{"formula": "the reaction MoOCl4(g) + 4/3 (CH3)2NNH2(g) → Mo(s) + 4/3 CH3NCH2(g) + 2/3 N2(g) + 1/2 O2(g) + 4 HCl(g)", "xc": "CCSD(T) with measured sublimation enthalpies", "reaction enthalpy at 298 K [eV]": 1.63}
{"formula": "reaction Ru(CH3)Cp(CO)2(g) + CH3CH2OH(g) → Ru(s) + CpH(g) + CH3CHO(g) + 2 CO(g) + CH4(g)", "xc": "ωB97M-V with measured sublimation enthalpies", "remark": "this method missed its lab check", "reaction enthalpy at 298 K [eV]": 0.67}